1. cubic Cu2CoO4 (No. 227): r2SCAN+U plasma energy 0.29 eV, r.m.s. Fermi speed 1.35 ×10⁵ m/s, product of electrical resistivity ρ and carrier mean free path λ 898 ×10⁻¹⁶ Ω m², transport spin polarisation -51 %